Calculated properties

## hcp Fe, (11-20) surface plane, slab thickness = 6.1 Å
PBEsol results
remark: doubtful
mean nearest-neighbour (NN) spacing: 2.318 angstrom
vertical distance between the film's topmost and bottommost nuclei: 4.655 angstrom
shortest nearest-neighbor distance: 2.312 angstrom

## In4Te2SeS (P3m1), P substituting for S, 1 in 4
PBE+D3(BJ) results
a: 4.151 angstrom
c lattice constant: 16.80 angstrom
mean distance between the dopant and its 3 nearest neighbours: 2.559 angstrom
change in cell volume per atom: -0.573 %

## PbSnSe3 (P3m1), sheet, 1 layer
rev-vdW-DF2 results
remark: doubtful
electron work function: 5.9 eV

## rock-salt LaSb (Fm-3m), neutral La vacancy, 32-atom cell, Sb-rich
PBEsol results
remark: doubtful: it includes the strain energy of another functional's geometry
E_form: 3.0 eV

## hexagonal LiMg2 (P6_3/mmc, hexagonal), (0001) surface plane, slab thickness = 15.1 Å
PBE+D3(BJ) results
E_surf: 0.9 J/m²

## monoclinic Pt3S2Se4 (C2/m, monoclinic)
PBE+D3(BJ) results
formation energy: -0.4 eV atom⁻¹

## hexagonal WN (P6_3mc, hexagonal), (10-10) surface plane, slab thickness = 10.0 Å
PBEsol results
mean nearest-neighbour (NN) spacing: 1.986 angstrom
vertical distance between the film's topmost and bottommost nuclei: 8.696 angstrom
shortest nearest-neighbor distance: 1.953 angstrom

## monoclinic Hf3VO8 (Cm, monoclinic)
SevenNet-0 (machine-learned potential) results
mean atomic volume: 14 Å³ per atom